First-principles data

Au-Sn-Bi compound Au2SnBi (Pmmn) / BLYP / computed band-gap energy: 0.00 eV
CuBC4N4 (P-43m) / B1WC / computed band-gap energy: 4.75 eV
Al6N3P2As (Pm), Sn substituting for As, 1 in 4 / r2SCAN+D3(BJ) / substitutional energy: 2.77 eV
SiO2 (I-42d), substitutional Pb impurity at the Si site (Pb_Si), 1 in every 16 substituted / PBEsol+D3(BJ) / computed energy gap between occupied and unoccupied states: 2.904 eV
BaSr2RuSb2O6 (P3m1) / r²SCAN (remark: doubtful: the cell and its end members may not have kept one structure) / alloy formation enthalpy from the P-3m1 parent compounds Ba3RuSb2O6 and Sr3RuSb2O6: 2.802 meV/atom
Ta8BiS15 (tantalum bismuth sulfide) (R3m) / r2SCAN+D3(BJ) / cell length a: 6.727 Å / lattice constant c: 36.97 Å
WNi2Si3 (tungsten nickel silicide) (Pmc21) / LAK / computed band-gap energy: 0.00 eV
Cd3HgS4 (Pmn21), (110) surface, 10.8 Å film / r²SCAN / ionization potential: 6.11 eV